{"formula": "a-Si3N4 slab terminated by NH2 (4.3 nm⁻²) and NH (4.3 nm⁻²)", "case": "reaction N-H* + HfI4 → N-HfI3* + HI at a full inhibitor layer of acetic acid (bound by AcOH + NH2* → C2H3O2* + NH3; 4.3 per nm²), 1.16 nm² supercell, gas pressure 10 Pa", "xc": "transition-state theory on rev-vdW-DF2//r²SCAN+rVV10", "remark": "not checked against measurements; its edge-sharing tetrahedra may be unusually reactive; one patch of a glass that a learned potential made; the slab has a lower form; with estimated vibrations", "log10 of the net rate per site in s⁻¹ at 150 °C, ignoring competing reactions": -9.8, "log10 of the net rate per site in s⁻¹ at 250 °C, ignoring competing reactions": -8.4, "log10 of the net rate per site in s⁻¹ at 350 °C, ignoring competing reactions": -7.4}
{"formula": "OH-terminated amorphous HfO2 (6.7 OH nm⁻²)", "case": "reaction [C4H9S]* + Hf(MeCp)2Me2 → Me* + [C4H9S]Hf(MeCp)2Me (Hf(MeCp)2Me2 = dimethylbis(methylcyclopentadienyl)hafnium) at a full inhibitor layer of butanethiol (bound by BuSH + OH* → C4H9S* + H2O; 3.3 per nm²), less one molecule per cell,, 1.19 nm² supercell, gas pressure 10 Pa", "xc": "transition-state theory on ωB97M-V//r²SCAN+rVV10", "remark": "not checked against measurements; one patch of a glass that a learned potential made; with estimated vibrations", "log10 of the net rate per site in s⁻¹ at 150 °C, ignoring competing reactions": -15.1, "log10 of the net rate per site in s⁻¹ at 250 °C, ignoring competing reactions": -11.4, "log10 of the net rate per site in s⁻¹ at 350 °C, ignoring competing reactions": -8.9}
{"formula": "OH-terminated amorphous SiO2 (4.1 OH nm⁻²)", "case": "reaction O-H* + HfCp2Me2 → O-Hf(C5H5)2Me* + CH4 (HfCp2Me2 = bis(cyclopentadienyl)dimethylhafnium) at a full inhibitor layer of acetic acid (bound by AcOH + OH* → C2H3O2* + H2O; 3.4 per nm²), less one molecule per cell,, 1.45 nm² supercell, gas pressure 10 Pa", "xc": "transition-state theory on r²SCAN+rVV10", "remark": "not checked against measurements; one patch of a glass that a learned potential made; the slab has a lower form; with estimated vibrations", "log10 of the net rate per site in s⁻¹ at 150 °C, ignoring competing reactions": -1.4, "log10 of the net rate per site in s⁻¹ at 250 °C, ignoring competing reactions": -1.4, "log10 of the net rate per site in s⁻¹ at 350 °C, ignoring competing reactions": -1.5}
{"formula": "OH-terminated amorphous Al2O3 (7.2 OH nm⁻²)", "case": "reaction O-H* + WCl5 → O-WCl4* + HCl at a full inhibitor layer of aniline (bound by aniline + OH* → C6H6N* + H2O; 4.5 per nm²), less one molecule per cell,, 1.11 nm² supercell, gas pressure 10 Pa", "xc": "transition-state theory on rev-vdW-DF2//r²SCAN+rVV10", "remark": "not checked against measurements; a surface atom is drawn up, over an unknown barrier; an unconfirmed saddle; one patch of a glass that a learned potential made; the slab has a lower form; with estimated vibrations", "log10 of the net rate per site in s⁻¹ at 250 °C, ignoring competing reactions": -13.3, "log10 of the net rate per site in s⁻¹ at 400 °C, ignoring competing reactions": -10.5, "log10 of the net rate per site in s⁻¹ at 550 °C, ignoring competing reactions": -8.6}
{"formula": "clean molybdenum (110) surface", "case": "reaction Mo(CO)6 → Mo(CO)5* + CO* at a full inhibitor layer of 2,2,6,6-tetramethyl-3,5-heptanedione (enol) (bound by Hthd → C11H19O2* + ½ H2; 1.3 per nm²), 1.54 nm² supercell, gas pressure 10 Pa", "xc": "transition-state theory on rev-vdW-DF2//r²SCAN+rVV10", "remark": "not checked against measurements; from a constrained structure, not a true saddle; the rate leaves out the wait in a deeper state, so may be far too fast; the top may be a constrained point on the way into the layer; with estimated vibrations", "log10 of the net rate per site in s⁻¹ at 150 °C, ignoring competing reactions": 0.5, "log10 of the net rate per site in s⁻¹ at 250 °C, ignoring competing reactions": 0.0, "log10 of the net rate per site in s⁻¹ at 350 °C, ignoring competing reactions": -0.2}
{"formula": "clean tungsten (110) surface", "case": "reaction [C5H7O2]* + Hf(NMe2)4 → NMe2* + [C5H7O2]Hf(NMe2)3* (Hf(NMe2)4 = tetrakis(dimethylamido)hafnium) at a full inhibitor layer of acetylacetone (enol) (bound by Hacac → C5H7O2* + ½ H2; 2.7 per nm²), 1.48 nm² supercell, gas pressure 10 Pa", "xc": "transition-state theory on r²SCAN+rVV10", "remark": "not checked against measurements; from a constrained structure, not a true saddle; the final products' energy is unknown; with estimated vibrations", "log10 of the net rate per site in s⁻¹ at 150 °C, ignoring competing reactions": -33.9, "log10 of the net rate per site in s⁻¹ at 250 °C, ignoring competing reactions": -28.7, "log10 of the net rate per site in s⁻¹ at 350 °C, ignoring competing reactions": -25.2}
{"formula": "clean ruthenium (0001) surface", "case": "reaction Hf(NMe2)4 → C8H23HfN4* + H* (by C-H scission; Hf(NMe2)4 = tetrakis(dimethylamido)hafnium) at a full inhibitor layer of pyridine (bound by pyridine → pyridine*; 2.5 per nm²), less one molecule per cell,, 1.57 nm² supercell, gas pressure 10 Pa", "xc": "transition-state theory on r²SCAN+rVV10", "remark": "not checked against measurements; assumes that the H is carried off; other bonds change too; the inhibitors move aside, over an unknown barrier; with estimated vibrations", "log10 of the net rate per site in s⁻¹ at 150 °C, ignoring competing reactions": 4.1, "log10 of the net rate per site in s⁻¹ at 250 °C, ignoring competing reactions": 4.1, "log10 of the net rate per site in s⁻¹ at 350 °C, ignoring competing reactions": 3.6}
{"formula": "bare TiN(100)", "case": "reaction [C4H9S]* + MoOCl4 → Cl* + [C4H9S]MoOCl3 at a full inhibitor layer of butanethiol (bound by BuSH → C4H9S* + ½ H2; 5.6 per nm²), 1.78 nm² cell, gas at 10 Pa", "xc": "transition-state theory on r²SCAN+rVV10", "remark": "not checked against measurements; from a constrained structure, not a true saddle; in the adsorbed product the ligand only bridges to the surface; its electronic state is in doubt; other bonds change too; the adsorbed precursor is ionized, so this holds only at about one per cell; the products lie above the transition state; the reference layer relaxed to a lower form; the top may be a constrained point on the way into the layer; with estimated vibrations", "log10 of the net rate per site in s⁻¹ at 250 °C, ignoring competing reactions": -8.8, "log10 of the net rate per site in s⁻¹ at 400 °C, ignoring competing reactions": -7.2, "log10 of the net rate per site in s⁻¹ at 550 °C, ignoring competing reactions": -6.2}
{"formula": "clean copper (111) surface", "case": "reaction Ru(dmbd)(CO)3 → Ru(dmbd)(CO)2* + CO* (Ru(dmbd)(CO)3 = tricarbonyl(2,3-dimethylbutadiene)ruthenium) at a full inhibitor layer of acetylacetone (enol) (bound by Hacac → C5H7O2* + ½ H2; 2.7 per nm²), less one molecule per cell,, 1.48 nm² supercell, gas pressure 10 Pa", "xc": "transition-state theory on optB88-vdW//r²SCAN+rVV10", "remark": "not checked against measurements; from a constrained structure, not a true saddle; the inhibitors move aside, over an unknown barrier; the product can fall back, so it assumes a further step that takes 1 s; with estimated vibrations", "log10 of the net rate per site in s⁻¹ at 150 °C, ignoring competing reactions": -4.8, "log10 of the net rate per site in s⁻¹ at 250 °C, ignoring competing reactions": -7.1, "log10 of the net rate per site in s⁻¹ at 350 °C, ignoring competing reactions": -8.6}
{"formula": "OH-terminated amorphous TiO2 (4.1 OH nm⁻²)", "case": "reaction O-H* + Ru(tmm)(CO)3 → O-Ru(CO)3(tmm·H)* (Ru(tmm)(CO)3 = tricarbonyl(trimethylenemethane)ruthenium) at a full inhibitor layer of pyridine (bound by pyridine + H* → C5H6N*; 1.4 per nm²), 1.46 nm² supercell, gas pressure 10 Pa", "xc": "transition-state theory on optB88-vdW//r²SCAN+rVV10", "remark": "not checked against measurements; a higher saddle may lie on the way; an unconfirmed saddle; one patch of a glass that a learned potential made; the product can fall back, so it assumes a further step that takes 1 s; the reference layer relaxed to a lower form; with estimated vibrations", "log10 of the net rate per site in s⁻¹ at 150 °C, ignoring competing reactions": -7.1, "log10 of the net rate per site in s⁻¹ at 250 °C, ignoring competing reactions": -8.4, "log10 of the net rate per site in s⁻¹ at 350 °C, ignoring competing reactions": -9.3}